First-principles data

compound & system & functional & remark & result \\
\hline
H-covered Si(110) & reaction GeH3(g) + H* → GeH4(g) (abstraction by a radical) at a surface Si atom, 1.25 nm² cell & HSE06-D3(BJ)//r²SCAN+rVV10 with a CCSD(T) cluster correction & not checked against measurements & ΔE_ads before reaction (negative if bound) -0.21 eV; reaction energy from separated reactants to separated products -0.26 eV; energy change from separated reactants to products still adsorbed on the surface -0.47 eV; product desorption energy 0.21 eV \\
amorphous SiO2 surface with 1.4 free OH/nm² & etch step (*O)3SiF + HF(g) → (*O)2SiF2 + *OH (HF breaking the Si-O back bond, with a neighbouring group of the surface as the proton's relay), Si site, starting coordination 1 F (1.58 Å) + 3 O (1.62, 1.64, 1.66 Å), rupture of the 1.62 Å bond, lateral cell area 1.45 nm² & HSE06-D3(BJ)//r²SCAN+rVV10 & not checked against measurements; one patch of a glass that a learned potential made; one site of one small amorphous model; the surface is metastable, as it has a lower form & energy of adsorption before reaction (negative = favourable) -0.38 eV; energy of the product state with respect to the non-interacting reactants -1.14 eV \\